First-principles data

Crystal  Case  Functional  Remark  Defect level (+2/+1) above EV of a-In₂O₃ [eV]
N_O-H complex near the a-HfO₂/a-In₂O₃ interface  0.6 Å deep in a-In₂O₃, measured from interface 1  r2SCAN meta-GGA  one site in one model; a metastable level in HSE06; the glass itself may hold the carrier; the passivant doesn't stay bonded at the defect; includes a wider rearrangement of the stack; its depth differs with its charge; the same calculation in HSE06 missed its lab check  0.90